DFT results

Q: What does r²SCAN give for Bi₂Pd (I4/mmm, #139)?
A: The ΔE_f is -0.15 eV per atom.